Simulation summary

With transition-state theory on r2SCAN+rVV10, we obtain for the reaction EtOH → OEt* + H* (by O-H scission; EtOH = ethanol) on amorphous MoO3 with 4.1 OH per nm² (a model of molybdenum's native oxide) (1.46 nm² cell, gas at 10 Pa) (remark: this method missed its lab check on sticking probabilities; a lower path may exist; one patch of a glass that a learned potential made; with estimated vibrations) a log10 of the attempt frequency for reaction from the adsorbed state in s⁻¹ at 250 °C of 12.6 and a log10 of the rate constant from the adsorbed state in s⁻¹ at 250 °C of 1.7.
With r²SCAN, we obtain for an In atom (bonded to 6 O; 3.18 Å from the defect) at an O vacancy holding one H (charge -1; as H on metal; the missing O was bonded to 1 In, 2 Ga and 1 Zn; nearest metals Ga at 1.8 Å, In at 2.0 Å, In at 2.2 Å, Zn at 2.5 Å and In at 3.2 Å) in amorphous In-Ga-Zn oxide (In:Ga:Zn = 1:2:1) (remark: such values missed their lab check, which had only other elements; a learned potential made the glass; the structure isn't a minimum in HSE06; metals trap two of the electrons, and in HSE06 such forms are almost never as stable as charge +1) a ¹¹⁵In quadrupolar coupling constant C_Q of -264 MHz and a ηQ of 0.88.
Calculations on the reaction [C2H3O2]* + WCl5 → Cl* + [C2H3O2]WCl4* at a full inhibitor layer of acetic acid (bound by AcOH + OH* → C2H3O2* + H2O; 5.4 per nm²) on a-Al2O3 (7.2 OH/nm²) (1.11 nm² cell, gas at 10 Pa) with transition-state theory on optB88-vdW//r2SCAN+rVV10 (remark: not checked against measurements; from a constrained structure, not a true saddle; one patch of a glass that a learned potential made; other bonds change too; the reference layer relaxed to a lower form; the slab has a lower form; with estimated vibrations) yield a log10(k_rev/s⁻¹) at 400 °C of 3.5.
With scalar-relativistic r2SCAN, we obtain for the Mo–Ru pair (neutral atoms, isolated) (lowest electronic state found, spin-unrestricted) (remark: spin-contaminated, so the true ground state's may differ) a N↑ − N↓ at 2 Å separation of 2.